Stillinger-Weber (force field) predicts that CdHgZnS3 [P3m1] has an elastic constant C44 of 27.24 GPa, a VRH Poisson's ratio of 0.314, a longitudinal sound velocity vl (polycrystalline) of 4.605 km s⁻¹, an isotropic aggregate VS of 2.398 km s⁻¹ and a Debye temperature from elastic constants of 280.6 K.
PBE predicts that Al2SbAs [R3m] (-2.4% biaxial strain in the (0001) plane, other dimensions held) has a lowest zone-center optical phonon frequency (negative if imaginary) of 55.99 1/cm.
PBE predicts that Al₄GaBN₆ [Cm] (at p = 9 GPa) has a CBM effective mass of 0.38 m_e.
PBE predicts that Al₂Ru [I4/mmm] (remark: without LO-TO splitting) has a highest optical phonon frequency at Γ of 434 1/cm.